Simulation summary

With HSE06 + one-dimensional multiphonon theory, we obtain for the W-F pair (W_{In}–Fᵢ) in IGZO (InGaZnO₄) in #10 (with its cations ordered, on the In site with 6 O neighbours at a mean 2.19 Å, net spin 0 μB at charge +2 and 1 μB at charge +1, in a metastable form at charge +1) (remark: near or past the s-wave limit, so it only shows fast capture; such values missed their lab check badly, and real capture can be far faster) a direct multiphonon capture cross-section at 150 K (electron capture at charge +2) of 5.7e-14 cm². With HSE06 + one-dimensional multiphonon theory, we obtain for the Pt-Sb pair (Pt_{Si}–Sb_{Si}) in diamond cubic silicon in #227 (net spin 0 μB at charge +1 and 1 μB at charge 0) (remark: from an extrapolated curve; other routes probably dominate; such values missed their lab check badly, and real capture can be far faster) a direct multiphonon capture cross-section at 150 K (hole capture at charge 0) of 2.5e-21 cm², a direct multiphonon capture cross-section at 450 K (hole capture at charge 0) of 2.9e-17 cm², a direct multiphonon capture coefficient at 300 K (hole capture at charge 0) of 2.1e-11 cm³/s and an activation energy of the capture cross-section near 300 K (hole capture at charge 0) of 0.22 eV.